Calculations on the (0001) facet of Cu3Pt in P63/mmc (6.3 Å thick film) with MEAM (force field) yield a specific surface energy of 1.37 J/m^2.

Calculations on a substitutional Co impurity at the Si site (CoSi) (site 4 of 5) in SiC in P3m1 (sublattice concentration 1/20) with HSE03 (remark: doubtful: the step to a band edge, which was taken from another method's bands, may not hold here) yield a calculated energy gap between occupied and unoccupied states of 0.000 eV.

Calculations on B2NP in R3m with GGA-PBEsol (remark: without LO-TO splitting) yield a highest optical phonon frequency at Γ of 1071 1/cm.

With PBEsol+D3(BJ), we obtain for Ge substituting for Al in AuAl in P-6m2 (1 in 12) a DOS within ~0.4 eV of EF of 0.287 states/eV per atom.

With r2SCAN+rVV10, we obtain for Zn substituting for Mo in MoO3-II in P21/m (12.5% Zn) a M_tot per cell of 4 μ_B and a maximum site-projected spin moment of 1.555 μ_B.

With r²SCAN, we obtain for the (010) facet of Ga5Co2Ba in Immm (6.9 Å thick film) (remark: doubtful) a DOS within ~0.2 eV of EF of 0.456 states/eV per atom.

With r²SCAN, we obtain for a substitutional Ir impurity at the Zn site (IrZn) in ZnTe in F-43m (sublattice concentration 1/16) a M_tot per cell of 3 μ_B and a maximum site-projected spin moment of 1.442 μ_B.

Calculations on CrFeIr6 in Pmma with PBEsol+DMFT (remark: not the ground state) yield a calculated electronic band gap of 0.00 eV.